Calculations on ordered Mg0.2Hg0.8S (P3m1) (P3m1 ordering, 10% unlike pairs) with optB88-vdW (remark: doubtful: it includes the strain energy of another functional's geometry) yield a formation energy from the elements of -0.62 eV per atom. Calculations on germanium antimonide (GeSb) (Pmna) with r2SCAN yield a formation energy from the elements of 0.34 eV per atom. With HSE06, we obtain for As4SiS8 (F-43m) (P = 4.5 GPa) a theoretical energy gap of 1.64 eV. Calculations on Cs2LiMnH6 (P-3m1) with PET-OMat-S (machine-learned potential) yield an average volume per atom of 16.7 Å^3/atom. With SCAN+rVV10, we obtain for Ba2FeZnN (P4/mmm) (remark: not the ground state; doubtful) a formation energy from the elements of -0.22 eV per atom. Calculations on YAgCuPb (F-43m) with rSCAN yield an average volume per atom of 20.7 Å^3/atom. Calculations on Cr2Ni2C (R-3m) with PBEsol yield a formation energy from the elements of 0.03 eV per atom. With LAK, we obtain for delafossite copper aluminum dioxide (R-3m) (ε_[0001] = +1%, uniaxial) an effective mass of electrons of 0.69 m₀. With BEEF-vdW, we obtain for AgBi2Sb (Pmmm) a formation energy from the elements of 0.16 eV per atom. With OFR2, we obtain for TaAu (P4/mmm) a formation energy from the elements of -0.05 eV per atom. Calculations on Ti2VW3 (P4/mmm) with HSE06 yield an average volume per atom of 15.3 Å^3/atom. With r2SCAN, we obtain for Ba4Au2SbP (P2/m) (remark: doubtful) a m_h* (harmonic average over directions) of 0.713 m₀. Calculations on barium hexafluorostannate (BaSnF6) (Fm-3m) (+1.6% biaxial strain parallel to (111)) with r2SCAN yield a strain energy of 0.687 meV atom⁻¹ and a mean in-plane stress (negative in compression) of 0.322 GPa. Calculations on Ti3S4SeTe (P3m1) (P = 4 GPa) with LAK yield an electronic DOS in a window of about ±0.2 eV centered on the Fermi energy of 0.302 states/eV per atom. With r2SCAN, we obtain for Ag2PdF3Br (Amm2) an average volume per atom of 18.0 Å^3/atom. Calculations on K6AsBi (P-6m2) (-0.5% biaxial strain parallel to (10-10)) with HSE06 yield an average volume per atom of 41.4 Å^3/atom. Calculations on NaYCo4O8 (F-43m) with r2SCAN yield a lattice parameter a of 8.365 Å, a ρ_calc of 5.398 g/cm^3 and a ⟨d_NN⟩ of 1.952 Å. Calculations on Rb2LaYO4 (P2/m) with N12-SX yield a theoretical min. direct gap of 4.629 eV. With MGGAC, we obtain for ZrIr6Al (P4/mmm) (+2% uniaxial strain along [001]) an electronic DOS in a window of about ±0.2 eV centered on the Fermi energy of 0.760 states/eV per atom. Calculations on CsCl3 (R-3m) with HLE17 yield an effective mass of electrons of 2.62 m₀. Calculations on FePdCu2 (I-4m2) with HSEsol yield a theoretical energy gap of 0.00 eV. With rVV10, we obtain for C14H4S12 (P-1) (+1.2% biaxial strain in the (010) plane) (remark: doubtful) a m_h* (harmonic average over directions) of 1.653 m₀. With PBEsol, we obtain for TiWO5 (Amm2) (-1% biaxial strain parallel to (010)) an electronic DOS in a window of about ±0.2 eV centered on the Fermi energy of 0.103 states/eV per atom, a strain energy of 4.199 meV atom⁻¹ and a mean in-plane stress (negative in compression) of -4.887 GPa. With RPA@PBEsol, we obtain for TaW2Co (Fm-3m) (remark: not the ground state; doubtful: it includes the strain energy of another functional's geometry) a formation energy from the elements of 0.27 eV per atom.